HISS predicts that triclinic CuWO₄ (P1̄) (remark: not the ground state) has a net magnetization of 0.17 μ_B/atom.
r²SCAN gives monoclinic Ga₂O₃ ([010] axis strained uniaxially by -1%) an elastic strain energy of 0.953 meV atom⁻¹ and a uniaxial stress (+ tensile, − compressive) of -2.918 GPa.
HSEsol+SOC gives KHfO3 (C2/m) a calculated Eg of 5.48 eV.
r²SCAN predicts that rhombohedral Ag₃ScCl₆ (R3̄) has a density of 4.085 g/cm3, a ⟨dNN⟩ of 2.548 Å, a lattice parameter along the a axis of 6.804 Å, a lattice constant c of 17.68 Å and an avg. distance from Ag to its 6 NNs of 2.787 Å.
rev-vdW-DF2 gives BiTeCl (P63mc) a lowest optical phonon frequency at Γ (imaginary shown as negative) of 20.25 cm^-1, an average κL at room temperature of 2.376 W/(m·K), an in-plane (⊥ c) lattice thermal conductivity at room temperature of 3.194 W/(m·K), a κph ∥ c at room temperature of 0.741 W/(m·K) and an average κL at room temperature (isotopically pure) of 2.388 W/(m·K).
revM06 gives Mg3SSe2 (Immm) a calculated Eg of 4.60 eV.
HSE predicts that cubic FePdNi₄ (F4̄3m) has an enthalpy of formation of -0.05 eV/atom.
r²SCAN predicts that SrCuBr4 (I4/mcm) has a net magnetization of 0.17 μ_B/atom.